{"compound": "Ge(100)-(2×1), with one H on each dimer atom", "system": "reaction Ge-H* + SiCl4 → Ge-Cl* + SiHCl3 (ligand's swap with surface hydrogen), 1.28 nm² cell", "method": "transition-state theory on RPBE//r²SCAN+rVV10", "remark": "not checked against measurements", "log10 of the rate in s⁻¹ per unoccupied site for gas-phase reactant at 1 Torr crossing the barrier at 100 °C": -27.9, "log10 of the rate in s⁻¹ per unoccupied site for gas-phase reactant at 1 Torr crossing the barrier at 200 °C": -21.7, "log10 of the rate in s⁻¹ per unoccupied site for gas-phase reactant at 1 Torr crossing the barrier at 300 °C": -17.6, "log10 of the rate in s⁻¹ per unoccupied site for gas-phase reactant at 1 Torr crossing the barrier at 400 °C": -14.7}
{"compound": "otherwise clean InAs(001)-β2(2×4) surface", "system": "reaction H2(g) + Cl* → H* + HCl(g) (exchange with a surface group; the molecule's H atom bonds to the surface group's Cl atom, and the rest of the molecule stays on the surface) at a surface In atom at the trench's edge, with an H-terminated As neighbour, 2.96 nm² supercell", "method": "transition-state theory on r²SCAN+rVV10", "remark": "not checked against measurements; the products lie above the transition state", "log10 of the rate in s⁻¹ per unoccupied site for gas-phase reactant at 1 Torr crossing the barrier at 400 °C": -3.9, "log10 of the rate in s⁻¹ per unoccupied site for gas-phase reactant at 1 Torr crossing the barrier at 550 °C": -2.6, "log10 of the rate in s⁻¹ per unoccupied site for gas-phase reactant at 1 Torr crossing the barrier at 700 °C": -1.6}
{"compound": "amorphous Si2N2O with 1.7 NH2, 3.4 OH and 3.4 NH per nm²", "system": "etch step (*NH)2(*O)SiF + HF(g) → (*NH)(*O)SiF2 + *NH2 (HF breaking the Si-N back bond, with a neighbouring group of the surface as the proton's relay), at a site where one Si atom starts bonded to F at 1.59, O at 1.64, N at 1.69, N at 1.71 Å, 1.18 nm² cell", "method": "transition-state theory on r²SCAN+rVV10", "remark": "this method missed its lab check on barriers; its edge-sharing tetrahedra may be unusually reactive; one patch of a glass that a learned potential made; one site of one small amorphous model; the surface is metastable, as it has a lower form", "base-10 logarithm of the forward rate per unoccupied site in s⁻¹, from the gas at 1 Torr, 250 °C": -1.6, "base-10 logarithm of the forward rate per unoccupied site in s⁻¹, from the gas at 1 Torr, 600 °C": -0.2, "log10(k/s⁻¹) from the adsorbed state at 25 °C": -10.0, "log10(k/s⁻¹) from the adsorbed state at 250 °C": -0.4, "log10(k/s⁻¹) from the adsorbed state at 600 °C": 4.7}
{"compound": "(0001)-oriented α-quartz (SiO2) with 9.7 × 10¹⁴ geminal surface hydroxyls per cm²", "system": "etch step (*O)SiF3 + FNO(g) → *ONO + SiF4(g) (FNO breaking the last Si-O back bond; once the site has reacted with 1 HF), cell area 1.44 nm²", "method": "transition-state theory on RPBE//r²SCAN+rVV10", "remark": "r2SCAN+rVV10 missed its lab check on barriers; a lower path may exist", "log10 of the forward rate per vacant site (s⁻¹) from the gas at a reactant partial pressure of 1 Torr and 25 °C": -26.3, "log10 of the forward rate per vacant site (s⁻¹) from the gas at a reactant partial pressure of 1 Torr and 250 °C": -14.9, "log10 of the forward rate per vacant site (s⁻¹) from the gas at a reactant partial pressure of 1 Torr and 600 °C": -8.6}
{"compound": "β-Si3N4(0001) with a NH2 coverage of 6.0 nm⁻² and a NH coverage of 6.0 nm⁻²", "system": "etch step (*N)2(*NH)SiF + HCl(g) → (*N)(*NH)SiClF + *NH (HCl breaking the Si-N back bond (to *N)), 1.50 nm² supercell", "method": "transition-state theory on ωB97M-V//r²SCAN+rVV10", "remark": "r2SCAN+rVV10 missed its lab check on barriers; a higher saddle may lie on the way; the saddle covers only a later part of the step", "base-10 logarithm of the forward rate per unoccupied site in s⁻¹, from the gas at 1 Torr, 250 °C": -14.0, "base-10 logarithm of the forward rate per unoccupied site in s⁻¹, from the gas at 1 Torr, 600 °C": -7.4, "log10(k/s⁻¹) from the adsorbed state at 25 °C": -30.3, "log10(k/s⁻¹) from the adsorbed state at 250 °C": -11.7, "log10(k/s⁻¹) from the adsorbed state at 600 °C": -1.8}
{"compound": "Si0.5Ge0.5(100) surface with every dimer capped by OH at Si and H at Ge, on alternating sides of the row", "system": "reaction O-H* + InMe3 → O-InMe2* + CH4 (first ligand exchange), 1.22 nm² supercell", "method": "transition-state theory on r²SCAN+rVV10", "remark": "this method missed its lab check on barriers; one random arrangement of the alloy", "log10 of the rate in s⁻¹ per unoccupied site for gas-phase reactant at 1 Torr crossing the barrier at 100 °C": 3.8, "log10 of the rate in s⁻¹ per unoccupied site for gas-phase reactant at 1 Torr crossing the barrier at 200 °C": 2.8, "log10 of the rate in s⁻¹ per unoccupied site for gas-phase reactant at 1 Torr crossing the barrier at 300 °C": 2.2, "log10 of the rate in s⁻¹ per unoccupied site for gas-phase reactant at 1 Torr crossing the barrier at 400 °C": 1.8, "log10(k/s⁻¹) from the adsorbed state at 100 °C": 4.3, "log10(k/s⁻¹) from the adsorbed state at 200 °C": 6.1}
{"compound": "clean AlN(0001)-(2×2) surface with Al adatoms", "system": "reaction Si2H6(g) → SiH3* + SiH3* (dissociative adsorption; SiH3 goes to the Al adatom and SiH3 to the Al rest atom) at an adatom and the nearest rest atom (bare Al and bare Al), cell area 1.00 nm²", "method": "transition-state theory on RPBE//r²SCAN+rVV10", "remark": "r2SCAN+rVV10 missed its lab check on barriers; one fragment hasn't reached its own site; the saddle may be that of another motion", "log10 of the gas-surface reaction rate per available site (s⁻¹) at a reactant partial pressure of 1 Torr and 1100 °C": 1.3, "log10 of the gas-surface reaction rate per available site (s⁻¹) at a reactant partial pressure of 1 Torr and 1350 °C": 1.4, "log10 of the gas-surface reaction rate per available site (s⁻¹) at a reactant partial pressure of 1 Torr and 1600 °C": 1.5}
{"compound": "otherwise H-covered Ge(001)-2×1", "system": "reaction SiH2Cl2(g) → SiH2Cl* + Cl* (dissociative adsorption; SiH2Cl goes to the P atom and Cl to the Ge atom) at the two atoms of one dimer (bare Ge and bare P), 2.56 nm² cell", "method": "transition-state theory on r²SCAN+rVV10", "remark": "this method missed its lab check on barriers", "log10 of the rate in s⁻¹ per unoccupied site for gas-phase reactant at 1 Torr crossing the barrier at 300 °C": 0.2, "log10 of the rate in s⁻¹ per unoccupied site for gas-phase reactant at 1 Torr crossing the barrier at 400 °C": 0.4, "log10 of the rate in s⁻¹ per unoccupied site for gas-phase reactant at 1 Torr crossing the barrier at 500 °C": 0.5, "log10(k/s⁻¹) from the adsorbed state at 300 °C": 8.2, "log10(k/s⁻¹) from the adsorbed state at 400 °C": 8.8, "log10(k/s⁻¹) from the adsorbed state at 500 °C": 9.2}
{"compound": "InP(100)-(2×2), ending in P dimers with one H each", "system": "etch step *PH + HCl(g) → Cl (on 2 In) + *PH-H (HCl splitting its H-Cl bond), 1.39 nm² cell", "method": "transition-state theory on HSE06-D3(BJ)//r²SCAN+rVV10", "remark": "not checked against measurements", "base-10 logarithm of the forward rate per unoccupied site in s⁻¹, from the gas at 1 Torr, 25 °C": -1.4, "base-10 logarithm of the forward rate per unoccupied site in s⁻¹, from the gas at 1 Torr, 250 °C": 0.5, "base-10 logarithm of the forward rate per unoccupied site in s⁻¹, from the gas at 1 Torr, 600 °C": 1.6, "log10(k/s⁻¹) from the adsorbed state at 25 °C": 0.9, "log10(k/s⁻¹) from the adsorbed state at 250 °C": 5.8, "log10(k/s⁻¹) from the adsorbed state at 600 °C": 8.4}
{"compound": "Si(110), with one H on each top Si atom", "system": "etch step (*Si)(*SiH)2Si• + BCl3(g) → (*Si)(*SiH)2SiCl + BCl2(g) (the dangling bond taking Cl from BCl3), 1.25 nm² cell", "method": "transition-state theory on HSE06-D3(BJ)//r²SCAN+rVV10", "remark": "this method missed its lab check on barriers; semilocal DFT tends to lower or remove radicals' barriers; the products lie above the transition state", "log10 of the forward rate per vacant site (s⁻¹) from the gas at a reactant partial pressure of 1 Torr and 25 °C": -10.0, "log10 of the forward rate per vacant site (s⁻¹) from the gas at a reactant partial pressure of 1 Torr and 250 °C": -4.7, "log10 of the forward rate per vacant site (s⁻¹) from the gas at a reactant partial pressure of 1 Torr and 600 °C": -1.7, "log10(k/s⁻¹) for barrier crossing from the adsorbed state at 25 °C": -4.7, "log10(k/s⁻¹) for barrier crossing from the adsorbed state at 250 °C": 2.7, "log10(k/s⁻¹) for barrier crossing from the adsorbed state at 600 °C": 6.7}
{"compound": "diamond(100)-(2×1), with one H on each dimer atom", "system": "etch step (*C)2(*CH)CH + NF2(g) → (*C)2(*CH)C• + NHF2(g) (NF2• taking H), 1.01 nm² cell", "method": "transition-state theory on HSE06-D3(BJ)//r²SCAN+rVV10 with a CCSD(T) cluster correction", "remark": "this method missed its lab check on barriers; semilocal DFT tends to lower or remove radicals' barriers; the products lie above the transition state", "log10 of the forward rate per vacant site (s⁻¹) from the gas at a reactant partial pressure of 1 Torr and 25 °C": -15.6, "log10 of the forward rate per vacant site (s⁻¹) from the gas at a reactant partial pressure of 1 Torr and 250 °C": -7.9, "log10 of the forward rate per vacant site (s⁻¹) from the gas at a reactant partial pressure of 1 Torr and 600 °C": -3.6, "log10(k/s⁻¹) for barrier crossing from the adsorbed state at 25 °C": -6.9}